| formula | symmetry | theory | result |
|---|---|---|---|
| intermetallic V<sub>3</sub>Mo<sub>2</sub>Cr | Cmmm | r2SCAN | minimum vanadium–chromium bond distance d<sub>min</sub> 2.51 Å; minimum vanadium–molybdenum bond distance d<sub>min</sub> 2.54 Å; d<sub>NN</sub>(Mo–Mo) 2.65 Å |
| palladium chromium iridium oxide (PdCrIrO<sub>6</sub>) | P-31c | r2SCAN | EFG V<sub>zz</sub> (Cr) 0.47 ×10²¹ V/m²; η<sub>Q</sub>(Cr) 0.00; absolute value of eQV_zz/h at the chromium nucleus 1.70 MHz; highest NQR transition frequency for Cr 0.848 MHz; EFG V<sub>zz</sub> (O) 9.28 ×10²¹ V/m²; η<sub>Q</sub>(O) 0.92 |